Calculated properties

[GGA-PBE] CdMg3Se6Zn2 (#156), shear strain of +2.25% between the [1-100] and [0001] directions: orientationally averaged effective hole mass (harmonic average) = 0.450 mₑ, strain energy = 0.626 meV atom⁻¹, shearing stress = 0.337 GPa
[GGA-PBEsol] MgPbS2 (#160), under an applied pressure of 6 GPa (remark: doubtful): orientationally averaged effective hole mass (harmonic average) = 0.675 mₑ
[rev-vdW-DF2] TiS2, sheet, on the lattice of SnS2 (remark: doubtful): orientationally averaged effective hole mass (harmonic average) = 0.991 mₑ
[GGA-PBEsol] Li2MnS4Sn (#121) (remark: doubtful): orientationally averaged effective hole mass (harmonic average) = 0.641 mₑ
[GGA-PBE] β-NaFeO2-type MgN2Si: orientationally averaged effective hole mass (harmonic average) = 1.364 mₑ
[mBJ] high quartz (O2Si) (remark: doubtful): orientationally averaged effective hole mass (harmonic average) = 3.506 mₑ
[GGA-PBEsol] Cs5NaSe3 (#189): orientationally averaged effective hole mass (harmonic average) = 0.794 mₑ
[GGA-PBE] As2SZr2 (#194): orientationally averaged effective hole mass (harmonic average) = 0.317 mₑ
[GGA-PBE] GaIn2P3 (#8): orientationally averaged effective hole mass (harmonic average) = 0.152 mₑ
[GGA-PBE] CaMnO2 (#12), -2.4% equibiaxial strain in (001) (remark: doubtful): orientationally averaged effective hole mass (harmonic average) = 1.318 mₑ, strain energy = 12.11 meV atom⁻¹
[LAK] ordered Hf0.5Zr0.5O2 (#18): orientationally averaged effective hole mass (harmonic average) = 2.655 mₑ
[GGA-PBEsol] AlGaIn2N4 (#8), +1.5% [100] uniaxial strain: orientationally averaged effective hole mass (harmonic average) = 0.205 mₑ, strain energy = 2.272 meV atom⁻¹, axial stress under uniaxial loading (tensile positive) = 3.977 GPa
[GGA-PBE] O6Pb2TiZr (#44), shear strain of +1.5% between the [010] and [001] directions: orientationally averaged effective hole mass (harmonic average) = 0.574 mₑ, strain energy = 0.204 meV atom⁻¹, shearing stress = 0.454 GPa
[LDA] ordered Hg0.5Zn0.5F2 (#65): orientationally averaged effective hole mass (harmonic average) = 2.343 mₑ
[GGA-PBEsol] In3Al3PAs5 (Cm), -4.5% uniaxial strain along [001]: orientationally averaged effective hole mass (harmonic average) = 0.139 mₑ, strain energy = 15.25 meV atom⁻¹, axial stress under uniaxial loading (tensile positive) = -4.393 GPa
[PW91] BaO6Sc2Zr (#123) (remark: doubtful): orientationally averaged effective hole mass (harmonic average) = 0.923 mₑ